Computed values

Calculations on cubic Y4N3 (Pm-3m) with r²SCAN yield an energy of formation of -1.6 eV per atom.